Simulation summary

When Sn4Si (space group C2/c) is calculated with r2SCAN, the net spin moment is 0.00 μB/atom. We ran G0W0 with the Wannier-Mott model (from r²SCAN) on CaHg3As6O18Br2 (space group P1) (remark: with the binding by the Wannier-Mott model) and found that its theoretical optical bandgap at the G0W0/BSE level is 3.51 eV. When the (001) surface of Hg2PoTe (space group Pbam) is calculated with r²SCAN+rVV10, the γ_surf is 0.25 J m⁻². When Ga2AlSbTe6 (space group P1) is calculated with r²SCAN+rVV10, the cell volume per atom is 31.9 A^3/atom.